Computed values

Crystal	System	Theory	Effective coordination number (ECN) of N	Mean bond length at N sites [Å]
Mg and Ta co-doped wurtzite AlN (25% and 12.5% of cation sites, respectively)	(0001) film, biaxial strain ε = +2%, one quasi-random cation arrangement in an Al$_{30}$Mg$_{12}$Ta$_6$N$_{48}$ cell	r2SCAN+rVV10	3.8	1.947
Sr and Hf co-doped wurtzite AlN (8.33% and 8.33% of cation sites, respectively)	stress-free, Al$_{40}$Sr$_4$Hf$_4$N$_{48}$ SQS supercell, one configuration	r2SCAN+rVV10	3.7	1.919
vacancy-compensated layered hexagonal Al$_{0.67}$Sc$_{0.33}$N (buckling fixed at zero, 12.5 cation% Zn, 4.17% of N sites vacant)	stress-free, Al$_{26}$Sc$_{16}$Zn$_6$N$_{46}$ SQS supercell, one configuration	r2SCAN+rVV10	4.4	2.012
sphalerite-type Al$_{0.67}$Sc$_{0.33}$N with Gd occupying 2.08% of the cation sublattice	stress-free, Al$_{31}$Sc$_{16}$GdN$_{48}$ SQS supercell, one configuration	r2SCAN+rVV10	3.8	1.956
vacancy-compensated Zn-doped zinc-blende Al$_{0.75}$Sc$_{0.25}$N (18.8% of cation sites substituted, 6.25% of N sites vacant)	stress-free, Al$_{27}$Sc$_{12}$Zn$_9$N$_{45}$ SQS supercell, one configuration	r2SCAN+rVV10	3.8	1.939
w-Al$_{0.75}$Sc$_{0.25}$N with 6.25% Si and 2.08% compensating vacancies on the cation sublattice	(0001) film, biaxial strain ε = +3%, one quasi-random cation arrangement in an Al$_{32}$Sc$_{12}$Si$_3$N$_{48}$ cell	r2SCAN+rVV10	3.6	1.935
Ca and Zr co-doped wurtzite AlN (16.7% and 16.7% of cation sites, respectively)	(0001) film, biaxial strain ε = +1%, one quasi-random cation arrangement in an Al$_{32}$Ca$_8$Zr$_8$N$_{48}$ cell	r2SCAN+rVV10	3.5	1.956
Zn and Ti co-doped wurtzite AlN (8.33% and 8.33% of cation sites, respectively)	(0001) film, biaxial strain ε = -1%, one quasi-random cation arrangement in an Al$_{40}$Zn$_4$Ti$_4$N$_{48}$ cell	r2SCAN+rVV10	3.9	1.891